Calculated properties

Calculations on a surface Hf atom (bonded to 6 O, and to N of the adsorbate; 1.7 Å below the adsorbate-free surface's top heavy atom) beside intact adsorbed NH on hydroxylated m-HfO2(-111) with terminal and bridging OH coverages of 2.3 and 2.3 nm⁻² (coverage 0.76 per nm²) with r2SCAN ΔSCF on r2SCAN+rVV10 geometries (remark: its lab check passed, but had no case like this; its calibration, in a metal, may not carry over; less sure for a transition metal in a compound) yield a Hf 4f7/2 core ionization energy (relative to the vacuum level of the surface with no adsorbate, calibrated using one experimental peak) of 21.23 eV.